First-principles data

Calculations on D019 MoCo₃ in P6₃/mmc (biaxially strained by +1% in the (0001) plane) with r²SCAN yield a net magnetic moment μ of 0.4 μ_B/atom. With HSE06+D3(BJ), we obtain for TaTi2Se4Te2 in P3m1 (+2% biaxial strain in the (0001) plane) a calculated E_gap of 0.0 eV. With PBEsol+DMFT, we obtain for Ni₂W₂Si₃Ge in P4mm (shear strain of +3% between the [100] and [001] directions) a calculated E_gap of 0.0 eV. With GGA-PBEsol, we obtain for CuIn4AlO8 in F-43m a V/N of 12 A^3/atom. Calculations on thortveitite-type manganese pyrovanadate with PET-OMat-S (machine-learned potential) (remark: without LO-TO splitting) yield a highest Γ-point phonon frequency of 853 cm^-1. Calculations on Li3NbS2Se2 in Cmm2 (-0.8% biaxial strain in the (100) plane) with HSE yield a cell length a of 8.546 Å, a unit-cell edge length b of 8.919 Å, a c-axis lattice parameter of 6.131 Å, a density ρ of 2.386 g/cm^3, an avg. NN distance rNN of 2.385 Å and a minimum first-shell distance around Nb of 2.258 Å. With GGA-PBEsol, we obtain for Y₂VNiO₆ in R3̄ (remark: doubtful) a formation enthalpy of -2.7 eV atom⁻¹. With GGA-PBEsol, we obtain for NiAg₃ in P4/nmm (at the lattice parameters of NiPt₃) an avg. NN distance rNN of 2.598 Å and a mean radius of the first coordination shell around the silver site of 2.762 Å. Calculations on NaHCl2 in Pnnm with evGW0@r2SCAN yield a calculated E_gap of 8.9 eV. With OFR2, we obtain for A15 Ta₃Au a density of states N(E) averaged over approximately EF ± 0.2 eV of 1.409 states/eV per atom. With MACE-MPA-0 (machine-learned potential), we obtain for Mn4CoIr3 in I4/mmm (remark: without LO-TO splitting) a highest Γ-point phonon frequency of 291 cm^-1. Calculations on PdIn₂F₅ in P4/mmm (biaxially strained by +2% in the (001) plane) with LDA yield a density of states N(E) averaged over approximately EF ± 0.2 eV of 0.070 states/eV per atom.